Task: estimate the r2SCAN result for Zr2Mo in Cmcm.
Answer: imaginary part of the interband dielectric function at 3 eV 18 and imaginary part of the interband dielectric function at 5 eV 11

Task: estimate the r2SCAN result for MgAu8 in I4/mmm.
Answer: imaginary part of the interband dielectric function at 3 eV 8.6 and imaginary part of the interband dielectric function at 5 eV 4.7

Task: estimate the r2SCAN result for NiZr4P in P4/mcc.
Answer: imaginary part of the interband dielectric function at 0.5 eV 93, imaginary part of the interband dielectric function at 0.75 eV 64, imaginary part of the interband dielectric function at 1 eV 48, imaginary part of the interband dielectric function at 1.25 eV 31, imaginary part of the interband dielectric function at 1.5 eV 26 and imaginary part of the interband dielectric function at 2 eV 23

Q: What does r2SCAN give for NiCoSi4 in R-3m?
A: The imaginary part of the interband dielectric function at 3 eV is 15 and the imaginary part of the interband dielectric function at 5 eV is 11.

Task: estimate the r2SCAN result for In3CuPd2Sc3 in P-62m.
Answer: imaginary part of the interband dielectric function at 3 eV 14 and imaginary part of the interband dielectric function at 5 eV 8.2

Task: estimate the r2SCAN result for GaMnV4 in P4/mmm.
Answer: imaginary part of the interband dielectric function at 0.5 eV 41, imaginary part of the interband dielectric function at 0.75 eV 37, imaginary part of the interband dielectric function at 1 eV 34, imaginary part of the interband dielectric function at 1.25 eV 32, imaginary part of the interband dielectric function at 1.5 eV 31 and imaginary part of the interband dielectric function at 2 eV 26

Q: What does r2SCAN give for Pd2Pt8Ga in C2/m?
A: The imaginary part of the interband dielectric function at 0.5 eV is 183, the imaginary part of the interband dielectric function at 0.75 eV is 110, the imaginary part of the interband dielectric function at 1 eV is 74, the imaginary part of the interband dielectric function at 1.25 eV is 52, the imaginary part of the interband dielectric function at 1.5 eV is 39 and the imaginary part of the interband dielectric function at 2 eV is 25.

Task: estimate the r2SCAN result for Au3Ir2Ti3 in P-62m.
Answer: imaginary part of the interband dielectric function at 3 eV 17 and imaginary part of the interband dielectric function at 5 eV 12

Task: estimate the r2SCAN result for ZnNi2Hf3 in P4/mmm.
Answer: imaginary part of the interband dielectric function at 3 eV 11 and imaginary part of the interband dielectric function at 5 eV 11

Task: estimate the r2SCAN result for AlAuYb in Pnma.
Answer: imaginary part of the interband dielectric function at 3 eV 10 and imaginary part of the interband dielectric function at 5 eV 5.1

Task: estimate the r2SCAN result for Mn2MoGa in P4/mmm.
Answer: imaginary part of the interband dielectric function at 3 eV 21 and imaginary part of the interband dielectric function at 5 eV 12

Q: What does r2SCAN give for Al3Ag2NiZr2Hf in Amm2?
A: The imaginary part of the interband dielectric function at 3 eV is 15 and the imaginary part of the interband dielectric function at 5 eV is 9.1.

Task: estimate the r2SCAN result for Cr2VC in Cmcm.
Answer: imaginary part of the interband dielectric function at 0.5 eV 117, imaginary part of the interband dielectric function at 0.75 eV 65, imaginary part of the interband dielectric function at 1 eV 46, imaginary part of the interband dielectric function at 1.25 eV 40, imaginary part of the interband dielectric function at 1.5 eV 39 and imaginary part of the interband dielectric function at 2 eV 30

Task: estimate the r2SCAN result for In3Mg2Ca in P63/mmc.
Answer: imaginary part of the interband dielectric function at 3 eV 7.6 and imaginary part of the interband dielectric function at 5 eV 2.6

Q: What does r2SCAN give for Sr2Pt3Au4 in Fmmm?
A: The imaginary part of the interband dielectric function at 3 eV is 10 and the imaginary part of the interband dielectric function at 5 eV is 5.4.

Q: What does r2SCAN give for Cu2Bi2YO4Se2 in I4/mmm?
A: The imaginary part of the interband dielectric function at 0.5 eV is 15, the imaginary part of the interband dielectric function at 0.75 eV is 3.6, the imaginary part of the interband dielectric function at 1 eV is 0.34, the imaginary part of the interband dielectric function at 1.25 eV is 0.38, the imaginary part of the interband dielectric function at 1.5 eV is 0.30 and the imaginary part of the interband dielectric function at 2 eV is 1.9.

Task: estimate the r2SCAN result for Co2CaBP in I4mm.
Answer: imaginary part of the interband dielectric function at 0.5 eV 19, imaginary part of the interband dielectric function at 0.75 eV 18, imaginary part of the interband dielectric function at 1 eV 17, imaginary part of the interband dielectric function at 1.25 eV 21, imaginary part of the interband dielectric function at 1.5 eV 21 and imaginary part of the interband dielectric function at 2 eV 19

Task: estimate the r2SCAN+U result for chromium dioxide (CrO2) in Pnma.
Answer: imaginary part of the interband dielectric function at 3 eV 0.91 and imaginary part of the interband dielectric function at 5 eV 7.9

Task: estimate the r2SCAN result for GaInZn2La2 in P3m1.
Answer: imaginary part of the interband dielectric function at 0.5 eV 6.5, imaginary part of the interband dielectric function at 0.75 eV 23, imaginary part of the interband dielectric function at 1 eV 43, imaginary part of the interband dielectric function at 1.25 eV 45, imaginary part of the interband dielectric function at 1.5 eV 40 and imaginary part of the interband dielectric function at 2 eV 21

Task: estimate the r2SCAN result for GaPdTm in Pnma.
Answer: imaginary part of the interband dielectric function at 0.5 eV 76, imaginary part of the interband dielectric function at 0.75 eV 60, imaginary part of the interband dielectric function at 1 eV 34, imaginary part of the interband dielectric function at 1.25 eV 24, imaginary part of the interband dielectric function at 1.5 eV 20 and imaginary part of the interband dielectric function at 2 eV 14

Task: estimate the r2SCAN result for GaNi2Ge2 in Pmmn.
Answer: imaginary part of the interband dielectric function at 0.5 eV 46, imaginary part of the interband dielectric function at 0.75 eV 37, imaginary part of the interband dielectric function at 1 eV 37, imaginary part of the interband dielectric function at 1.25 eV 36, imaginary part of the interband dielectric function at 1.5 eV 33 and imaginary part of the interband dielectric function at 2 eV 24

Q: What does r2SCAN give for Ru2SrB2 in I4/mmm?
A: The imaginary part of the interband dielectric function at 0.5 eV is 28, the imaginary part of the interband dielectric function at 0.75 eV is 13, the imaginary part of the interband dielectric function at 1 eV is 8.5, the imaginary part of the interband dielectric function at 1.25 eV is 6.5, the imaginary part of the interband dielectric function at 1.5 eV is 7.9 and the imaginary part of the interband dielectric function at 2 eV is 8.2.

Q: What does r2SCAN give for Rh9Sc2Y in R-3m?
A: The imaginary part of the interband dielectric function at 0.5 eV is 92, the imaginary part of the interband dielectric function at 0.75 eV is 79, the imaginary part of the interband dielectric function at 1 eV is 67, the imaginary part of the interband dielectric function at 1.25 eV is 52, the imaginary part of the interband dielectric function at 1.5 eV is 42 and the imaginary part of the interband dielectric function at 2 eV is 27.

Q: What does r2SCAN+rVV10 give for MgSrSb2 in I4/mmm?
A: The imaginary part of the interband dielectric function at 0.5 eV is 6.1, the imaginary part of the interband dielectric function at 0.75 eV is 8.4, the imaginary part of the interband dielectric function at 1 eV is 5.8, the imaginary part of the interband dielectric function at 1.25 eV is 2.7, the imaginary part of the interband dielectric function at 1.5 eV is 2.1 and the imaginary part of the interband dielectric function at 2 eV is 2.6.

Q: What does r2SCAN give for YPd2Au6 in C2/m?
A: The imaginary part of the interband dielectric function at 3 eV is 12 and the imaginary part of the interband dielectric function at 5 eV is 6.5.

Task: estimate the r2SCAN result for LaIrCuSi2 in I-4m2.
Answer: imaginary part of the interband dielectric function at 0.5 eV 61, imaginary part of the interband dielectric function at 0.75 eV 47, imaginary part of the interband dielectric function at 1 eV 36, imaginary part of the interband dielectric function at 1.25 eV 22, imaginary part of the interband dielectric function at 1.5 eV 14 and imaginary part of the interband dielectric function at 2 eV 11

Task: estimate the r2SCAN result for Zn2Pd4Zr3 in C2/m.
Answer: imaginary part of the interband dielectric function at 3 eV 11 and imaginary part of the interband dielectric function at 5 eV 13

Q: What does r2SCAN give for RhRuP in Pnma?
A: The imaginary part of the interband dielectric function at 3 eV is 15 and the imaginary part of the interband dielectric function at 5 eV is 11.

Q: What does r2SCAN give for Ti6ON5 in C2/m?
A: The imaginary part of the interband dielectric function at 0.5 eV is 101, the imaginary part of the interband dielectric function at 0.75 eV is 74, the imaginary part of the interband dielectric function at 1 eV is 41, the imaginary part of the interband dielectric function at 1.25 eV is 21, the imaginary part of the interband dielectric function at 1.5 eV is 13 and the imaginary part of the interband dielectric function at 2 eV is 6.0.

Task: estimate the r2SCAN result for CuDy2Ge6 in Amm2.
Answer: imaginary part of the interband dielectric function at 3 eV 16 and imaginary part of the interband dielectric function at 5 eV 8.6

Q: What does r2SCAN give for Rh2Ba2Si in C2/c?
A: The imaginary part of the interband dielectric function at 0.5 eV is 36, the imaginary part of the interband dielectric function at 0.75 eV is 23, the imaginary part of the interband dielectric function at 1 eV is 26, the imaginary part of the interband dielectric function at 1.25 eV is 21, the imaginary part of the interband dielectric function at 1.5 eV is 17 and the imaginary part of the interband dielectric function at 2 eV is 15.

Task: estimate the r2SCAN result for Cu3Au8 in C2/m.
Answer: imaginary part of the interband dielectric function at 0.5 eV 56, imaginary part of the interband dielectric function at 0.75 eV 22, imaginary part of the interband dielectric function at 1 eV 7.8, imaginary part of the interband dielectric function at 1.25 eV 4.1, imaginary part of the interband dielectric function at 1.5 eV 2.5 and imaginary part of the interband dielectric function at 2 eV 6.4